Simulation summary

| compound | symmetry | case | functional | result |
|---|---|---|---|---|
| cubic TlRhFeHf | F-43m | - | DFT (r2SCAN) | theoretical E_gap 0.00 eV |
| cubic ZnIrSc2 | Fm-3m | - | DFT (r2SCAN) | density of states within about 0.2 eV of the Fermi energy 0.509 states/eV per atom; average electron speed at the Fermi level 5.518 10⁵ m/s |
| tetragonal Na2SeCl2Br4 | I4/m | - | WC | electron effective mass m* 1.00 mₑ |
| orthorhombic VMgO3 | Cmcm | -3% biaxial (010) strain at constant perpendicular cell length | PBEsol+DMFT | largest local d moment surviving at long times in the paramagnet 1.005 Bohr magnetons; maximum equal-time d-shell moment 1.584 Bohr magnetons |